According to r²SCAN shifted to the HSE06 gap, PbHfGeO<sub>5</sub> [No. 15] has an onset of direct absorption at 1 per μm of 4.68 eV, a computed onset above band gap of 0.36 eV, an onset of direct absorption at 10 per μm of 5.24 eV, a direct absorption at 589 nm of 0.00 per μm and an efficiency of an ideal solar cell 0.5 μm thick by direct absorption of 0.0 %.